Simulation summary

CdVBr4 (C2/m, monoclinic) (spins 120° spiral) was studied in DFT (LDA), where its net spin moment equals 0.00 μB per atom.
W2TiZrC3 (Cm, monoclinic) was studied in PET-OMat-S (machine-learned potential), where its lowest q = 0 optical phonon frequency ν_opt (minus sign if imaginary) equals 148.5 1/cm.